First-principles data

- clean C54-TiSi₂(001), N atom (bonded to 2 C and Si) of intact adsorbed SiMe2(NMe2)2, coverage 0.64 per nm²: r²SCAN on r²SCAN+rVV10 geometries (remark: the thin slab distorts; the surface is metastable, as it has a lower form; the hole is probably overscreened in this small cell) net Bader charge of the core-ionized nitrogen atom, core-hole charge included -1.34 e, number of electrons gained by the adsorbate on core-hole formation from Bader analysis, which overestimates the charge transfer 0.31
- β-Si₃N₄ (space group P6₃/m, #176), pair made of a C atom occupying a Si lattice site and a P atom occupying a Si lattice site, charge -1, atom: N with 1 P at 1.54 Å and 1 Si at 1.66 Å, 1.5 Å from the defect: r2SCAN meta-GGA ground-state q_Bader(N) -2.15 e, Δq_Bader(N) relative to the pristine bulk 0.16 e
- zinc-blende GaAs, pair made of a N atom occupying an As lattice site and a Ga vacancy, charge -3, atom: N with 3 Ga at 1.92 Å, part of the defect: r2SCAN meta-GGA ground-state q_Bader(N) -1.34 e
- pristine Ir(111), N atom (bonded to 2 C and Sn, and to Ir of the surface; one of 2 alike) of intact adsorbed Sn(NMe2)4, coverage 0.98 per nm²: r²SCAN on r²SCAN+rVV10 geometries (remark: partly dissociated, with a bond stretched by over 18%; at best metastable, as a reacted form is lower) Bader atomic charge q(N) in the electronic ground state -1.13 e, net Bader charge of the core-ionized nitrogen atom, core-hole charge included -1.14 e, number of electrons gained by the adsorbate on core-hole formation from Bader analysis, which overestimates the charge transfer 0.76
- wurtzite GaN (space group P63mc), P on N's site next to interstitial Ga, charge +3, atom: N with 5 Ga at 1.98 to 2.11 Å, 2.0 Å from the defect: r2SCAN meta-GGA ground-state q_Bader(N) -1.63 e, Δq_Bader(N) relative to the pristine bulk -0.02 e
- gaseous tetrakis(dimethylamido)molybdenum (Mo(NMe2)4), N atom (bonded to 2 C and Mo; one of 4 alike), isolated molecule: r²SCAN on r²SCAN+rVV10 geometries Bader atomic charge q(N) in the electronic ground state -1.20 e, net Bader charge of the core-ionized nitrogen atom, core-hole charge included -1.16 e
- clean TiN(100), surface N atom (bonded to 5 Ti, and to Al of the adsorbate; 0.1 Å above the adsorbate-free surface's top heavy atom) beside intact adsorbed AlEt3, coverage 0.86 per nm²: r²SCAN on r²SCAN+rVV10 geometries Bader atomic charge q(N) in the electronic ground state -2.01 e, net Bader charge of the core-ionized nitrogen atom, core-hole charge included -1.63 e
- chlorine-passivated Si(100)-2×1 surface with a single Cl on every dimer atom, N atom (in C4H12N2Sn; bonded to 2 C and Sn; N-C 1.45 Å, N-Sn 2.02 Å) of reacted Sn(NMe2)4 (split into C4H12Cl2N2Sn (with Cl2 from the slab, with no bond to the surface) and 2 × C2H6N (on Si)), coverage 0.85 per nm²: r²SCAN on r²SCAN+rVV10 geometries (remark: other products may be lower) Bader atomic charge q(N) in the electronic ground state -1.29 e, net Bader charge of the core-ionized nitrogen atom, core-hole charge included -1.19 e, number of electrons gained by the adsorbate on core-hole formation from Bader analysis, which overestimates the charge transfer 0.27
- gaseous (di-sec-butylamino)silane (SiH3(NsBu2)), N atom (bonded to 2 C and Si), isolated molecule: r²SCAN on r²SCAN+rVV10 geometries Bader atomic charge q(N) in the electronic ground state -1.54 e, net Bader charge of the core-ionized nitrogen atom, core-hole charge included -1.34 e
- gaseous bis(tert-butylimido)bis(dimethylamido)molybdenum (Mo(NtBu)2(NMe2)2), N atom (bonded to 2 C and Mo; one of 2 alike), isolated molecule: r²SCAN on r²SCAN+rVV10 geometries Bader atomic charge q(N) in the electronic ground state -1.23 e, net Bader charge of the core-ionized nitrogen atom, core-hole charge included -1.17 e
- α-cristobalite SiO2(101) with 4.9 single silanols per nm², N atom (in C6H18N3Si; bonded to 2 C and Si; one of 2 alike) of the adsorbed product of the step O-H* + SiH(NMe2)3 → O-Si(NMe2)3* + H2, coverage 0.61 per nm²: r²SCAN on r²SCAN+rVV10 geometries (remark: the product may have lower forms) Bader atomic charge q(N) in the electronic ground state -1.58 e, net Bader charge of the core-ionized nitrogen atom, core-hole charge included -1.34 e, number of electrons gained by the adsorbate on core-hole formation from Bader analysis, which overestimates the charge transfer 0.08
- bare cubic TaN(100), distorted, surface N atom (bonded to 4 Ta, and to C of the adsorbate; 0.5 Å above the adsorbate-free surface's top heavy atom) beside reacted hexafluorobutadiene (split into C4F2 (on N and Ta) and 4 × F (on Ta)), coverage 0.65 per nm²: r²SCAN on r²SCAN+rVV10 geometries (remark: the thin slab distorts; the surface is metastable, as it has a lower form; other products may be lower) Bader atomic charge q(N) in the electronic ground state -1.45 e, net Bader charge of the core-ionized nitrogen atom, core-hole charge included -1.30 e
- wurtzite AlN, pair made of a Zn atom occupying an Al lattice site and H in an interstitial position, charge 0, atom: N with 1 H at 1.02 Å and 3 Al at 1.89 Å, 1.0 Å from the defect: r2SCAN meta-GGA ground-state q_Bader(N) -1.98 e, Δq_Bader(N) relative to the pristine bulk 0.43 e
- sinoite (Si₂N₂O), H in an interstitial position, charge +1, atom: N with 1 H at 1.04 Å and 3 Si at 1.83 to 1.85 Å, 1.0 Å from the defect: r2SCAN meta-GGA ground-state q_Bader(N) -2.04 e, Δq_Bader(N) relative to the pristine bulk 0.27 e
- (0001) surface of ruthenium with every fcc hollow occupied by one hydrogen atom, N atom (in C6H19N2Si, which has no bond to the surface; bonded to H, 2 C and Si) of reacted SiMe2(NMe2)2 (turned into C6H19N2Si (with H from the slab, with no bond to the surface)), coverage 0.99 per nm²: r²SCAN on r²SCAN+rVV10 geometries (remark: other products may be lower; the hole is probably overscreened in this small cell; a charge-transfer final state, so the main line may lie higher) net Bader charge of the core-ionized nitrogen atom, core-hole charge included -1.34 e, number of electrons gained by the adsorbate on core-hole formation from Bader analysis, which overestimates the charge transfer 0.50
- monoclinic HfO2(010) between TiN(001) electrodes with 3.7 more O per nm², N atom (bonded to 4 Ti at 1.98 to 2.19 Å and 1 La at 2.50 Å; bonded to the added La; in the electrode's outer plane) at La on Ti's site (0.5 Å outside the electrode's outer plane) in a stack: r2SCAN meta-GGA (remark: one small model of the interface) net atomic charge of N from Bader analysis of the ground state -1.61 e